Simulation summary

compound & symmetry & system & functional & mean surface energy [J/m²] & mean tensile surface stress averaged over directions [N/m] \\
\hline
MnFe$_2$Ge$_2$ (manganese iron germanide) & Pmma & (001) surface plane, outermost layer FeGe, subsurface 2 Mn and, on the other side, outermost layer Ge, subsurface 2 Fe & DFT-r2SCAN & 1.50 & 0.7 \\